Simulation summary

compound; space group; case; functional; remark; result
monoclinic HfO2; P21/c; Rh on Hf's site, net spin 3 μB at charge +2 and 2 μB at charge +1; r²SCAN; "the same atoms are lower as another defect; the spin is unsure; one charge would lose its carrier to a band"; "mass-weighted displacement ΔQ between charge states +2 and +1 1.53 amu^½ Å; max. atomic displacement, +2/+1 0.10 angstrom"
corundum (alumina); -; substitutional osmium on the aluminum site (Os_Al), net spin 1 μB at charge -2 and 0 μB at charge -3; HSE06; one charge is never the lowest (negative U); "mass-weighted displacement ΔQ between charge states -2 and -3 6.90 amu^½ Å; max. atomic displacement, -2/-3 0.77 angstrom"
alpha-gallium nitride; -; gallium–nitrogen divacancy (Va_Ga–Va_N), net spin 1 μB at charge +1 and 0 μB at charge 0; r²SCAN; -; "mass-weighted displacement ΔQ between charge states +1 and 0 1.50 amu^½ Å; max. atomic displacement, +1/0 0.10 angstrom"
β-silicon nitride; -; substitutional iron on the silicon site (Fe_Si), net spin 4 μB at charge 0 and 5 μB at charge -1; HISS; "the spin is unsure; may be a broken-symmetry spin state"; "mass-weighted displacement ΔQ between charge states 0 and -1 1.09 amu^½ Å; max. atomic displacement, 0/-1 0.10 angstrom"
wurtzite AlN; P63mc; Sn on Al's site, net spin 1 μB at charge 0 and 0 μB at charge -1; HISS; one charge is never the lowest (negative U); "mass-weighted displacement ΔQ between charge states 0 and -1 3.81 amu^½ Å; max. atomic displacement, 0/-1 0.65 angstrom"
zinc blende SiGe; -; germanium self-interstitial (Ge_i), an ordered alloy, net spin 1 μB at charge +1 and 0 μB at charge 0, in a metastable form at charge +1; r²SCAN; "one charge is never the lowest (negative U); the same atoms are lower as another defect; one charge would lose its carrier to a band"; "mass-weighted displacement ΔQ between charge states +1 and 0 5.60 amu^½ Å; max. atomic displacement, +1/0 0.72 angstrom"
4H-SiC; P63mc; Be on C's site, on the quasi-cubic site of C, net spin 3 μB at charge +1 and 2 μB at charge 0; HSE06; "one charge is never the lowest (negative U); the same atoms are lower as another defect; the spin is unsure"; "mass-weighted displacement ΔQ between charge states +1 and 0 1.10 amu^½ Å; max. atomic displacement, +1/0 0.12 angstrom"
monoclinic gallium oxide; -; carbon at an interstitial site (C_i), net spin 0 μB at charge +2 and 1 μB at charge +1; HISS; one charge is never the lowest (negative U); "mass-weighted displacement ΔQ between charge states +2 and +1 2.38 amu^½ Å; max. atomic displacement, +2/+1 0.15 angstrom"
alpha-quartz silica; P3_221; potassium at an interstitial site (K_i), net spin 1 μB at charge 0 and 0 μB at charge -1, in a metastable form at charge 0; r²SCAN; one charge is never the lowest (negative U); "mass-weighted displacement ΔQ between charge states 0 and -1 6.31 amu^½ Å; max. atomic displacement, 0/-1 0.44 angstrom"
an N vacancy near the interface of SiO2 on the polar faces of GaN; -; 1.3 Å into the GaN from interface 1, the Ga face, (0001), of GaN against SiO2, at a site bonded to 4 Ga; HSE06; "one site in one model; one charge is only metastable; the defect moves or rebonds away from this site; includes a wider rearrangement of the stack; this method missed its lab check; includes rebonding"; mass-weighted displacement ΔQ between charge states -1 and -3 24.7 amu^½ Å
diamond cubic Si; Fd-3m; Zn on Si's site next to interstitial Fe, net spin 4 μB at charge 0 and 3 μB at charge -1; r²SCAN; -; "mass-weighted displacement ΔQ between charge states 0 and -1 1.32 amu^½ Å; max. atomic displacement, 0/-1 0.14 angstrom"
hafnon (hafnium silicate); -; vacant oxygen site (Va_O), net spin 0 μB at charge 0 and 1 μB at charge -1; HSE06; one charge is never the lowest (negative U); "mass-weighted displacement ΔQ between charge states 0 and -1 5.74 amu^½ Å; max. atomic displacement, 0/-1 0.39 angstrom"
monoclinic IGZO; P2/m; substitutional phosphorus on the oxygen site (P_O), with its cations ordered, on the O site with 2 Ga + 2 Zn neighbours at a mean 2.03 Å, net spin 0 μB at charge +1 and 1 μB at charge 0, in a metastable form at charge +1; r²SCAN; one charge is never the lowest (negative U); "mass-weighted displacement ΔQ between charge states +1 and 0 8.48 amu^½ Å; max. atomic displacement, +1/0 0.66 angstrom"
zinc-blende GaAs; F-43m; vacancy of As, net spin 0 μB at charge +1 and 1 μB at charge 0; r²SCAN; one charge is never the lowest (negative U); "mass-weighted displacement ΔQ between charge states +1 and 0 5.45 amu^½ Å; max. atomic displacement, +1/0 0.59 angstrom"
α-germanium; -; cobalt on a lattice site (Co_Ge), net spin 2 μB at charge -1 and 3 μB at charge -2; HISS; this level is far from its measurements; "mass-weighted displacement ΔQ between charge states -1 and -2 1.58 amu^½ Å; max. atomic displacement, -1/-2 0.07 angstrom"
zinc blende indium phosphide; -; substitutional silicon on the phosphorus site (Si_P), net spin 1 μB at charge 0 and 0 μB at charge -1; DD-r²SCAN; -; "mass-weighted displacement ΔQ between charge states 0 and -1 1.75 amu^½ Å; max. atomic displacement, 0/-1 0.07 angstrom"
baddeleyite (zirconia); -; substitutional tellurium on the oxygen site (Te_O), on the O site with 4 Zr neighbours at a mean 2.21 Å, net spin 0 μB at charge +6 and 1 μB at charge +5; DD-r²SCAN; "it has rearranged away from the named sites; one charge is never the lowest (negative U); an unsure charge correction"; "mass-weighted displacement ΔQ between charge states +6 and +5 5.99 amu^½ Å; max. atomic displacement, +6/+5 1.04 angstrom"
H_i near the a-Al2O3/a-In3GaZn2O8 interface; -; 5.8 Å into the amorphous Al2O3 from interface 1, bonded to 1 O at charge +1, bonded to 2 Al at charge -1; HSE06; "one site in one model; a metastable level; its depth differs with its charge; this method missed its lab check; includes rebonding"; mass-weighted displacement ΔQ between charge states 0 and -1 7.2 amu^½ Å
an O vacancy near the interface of amorphous Al2O3 on amorphous InGa3Zn2O8; -; 4.9 Å into the amorphous InGa3Zn2O8 from interface 1, at a site bonded to 1 Ga + 1 In + 1 Zn; HSE06; "one site in one model; the glass itself may hold the carrier; a lower structure may be missing; this method missed its lab check; includes rebonding"; mass-weighted displacement ΔQ between charge states +2 and 0 9.6 amu^½ Å
C_i near the SiO2/4H-SiC(1-100) interface; -; 0.9 Å into the 4H-SiC from interface 1, bonded to 3 C at charge +2, bonded to 3 C + 1 Si at charge -4; HSE06; "one site in one model; includes a wider rearrangement of the stack; the defect moves or rebonds away from this site; not converged with the cell's size; an unsure charge correction; this method missed its lab check; includes rebonding"; mass-weighted displacement ΔQ between charge states 0 and -2 11.6 amu^½ Å
a Si vacancy near the interface of pseudomorphic Si0.75Ge0.25 on Si(001); -; 3.4 Å into the Si0.75Ge0.25 from interface 1, at a site bonded to 4 Si; HSE06; "one site in one model; a nearby site is lower; a lower state of another sort isn't counted; this method missed its lab check; includes rebonding"; mass-weighted displacement ΔQ between charge states 0 and -2 9.8 amu^½ Å
3C-GaP; -; Tc on Ga's site, net spin 1 μB at charge +1 and 0 μB at charge 0; r²SCAN; -; "mass-weighted displacement ΔQ between charge states +1 and 0 0.92 amu^½ Å; max. atomic displacement, +1/0 0.03 angstrom"
dangling bond of O3≡Si• type near the SiO2/Si0.75Ge0.25(110) interface (Si0.75Ge0.25 strained to Si); -; 4.3 Å into the amorphous SiO2 from interface 2; HSE06; "one site in one model; this method missed its lab check; includes rebonding"; mass-weighted displacement ΔQ between charge states +1 and 0 13.9 amu^½ Å
O_i near the interfaces of HfO2 with a SiO2 interlayer on Si(001); -; 0.6 Å into the Si from interface 1, the upper (001) face of Si against SiO2, bonded to 2 Si at charge 0, bonded to 2 Si at charge -2; HSE06; "one site in one model; one charge is only metastable; not converged with the cell's size; this method missed its lab check; includes rebonding"; mass-weighted displacement ΔQ between charge states 0 and -2 11.7 amu^½ Å